DFT results

Li3TaO4 (space group I-43m), ion: O, by: vacancy, directions: 1
functional: a learned potential (on structures that it relaxed and DFT didn't)
remark: here with no correction for the supercell's size
O vacancy migration barrier along the lowest-energy path (machine-learning potential): 2.33 eV

SrCaMgTeO6 (space group Pc), ion: O, by: vacancy, directions: 1
functional: a learned potential (on structures that it relaxed and DFT didn't)
O vacancy migration barrier along the lowest-energy path (machine-learning potential): 1.74 eV

VAl3O6 (space group R3), ion: O, by: vacancy, directions: 1
functional: a learned potential (on structures that it relaxed and DFT didn't)
O vacancy migration barrier along the lowest-energy path (machine-learning potential): 1.44 eV

Ca3Al2Si3O12 (space group Ia-3d), ion: O, by: vacancy, directions: 1
functional: a learned potential (on structures that it relaxed and DFT didn't)
O vacancy migration barrier along the lowest-energy path (machine-learning potential): 1.42 eV

CuBiO2 (space group P21/m), ion: O, by: vacancy, directions: 1
functional: a learned potential (on structures that it relaxed and DFT didn't)
O vacancy migration barrier along the lowest-energy path (machine-learning potential): 0.46 eV